Simulation summary

crystal & case & method & remark & result \\
\hline
gaseous WS & name: tungsten monosulfide & ωB97X-D3(BJ) & a ground state's spin is unsure & W-S internuclear distance 2.052 Å \\
gaseous WSF4 & name: tetrafluorosulfidotungsten & ωB97X-D3(BJ) & - & W-S internuclear distance 2.077 Å; center–ligand internuclear distance R(W–F) 1.850 Å; smallest fluorine–tungsten–fluorine angle 86 degrees; ∠(F–W–F)_max 149 degrees; F–W–S angle 106 degrees \\
gaseous WSCl4 & name: tetrachlorosulfidotungsten & ωB97X-D3(BJ) & - & W-S internuclear distance 2.063 Å; center–ligand internuclear distance R(W–Cl) 2.280 Å; smallest chlorine–tungsten–chlorine angle 86 degrees; ∠(Cl–W–Cl)_max 151 degrees; Cl–W–S angle 105 degrees \\
gaseous WS2 & name: tungsten disulfide & ωB97X-D3(BJ) & a ground state's spin is unsure & center–ligand internuclear distance R(W–S) 2.101 Å; angle between two W–S bonds 114 degrees \\